Simulation summary

Compound; Space group; Case; Method; Remark; Hole mass (harmonic mean over directions) [m_e]
InB₃N₄; Imm2, No. 44; at 3 GPa; rev-vdW-DF2; -; 0.734
Ge₂SiN₄; I4̄2d, No. 122; -1% biaxial strain in the (001) plane; LDA; doubtful; 1.391
ordered Cd₀.₄Zn₀.₆S₀.₆Se₀.₄; R3m, No. 160; -; PBE; -; 0.336
CuMnO2; P-1; at 5 GPa; LDA+U; doubtful; 2.085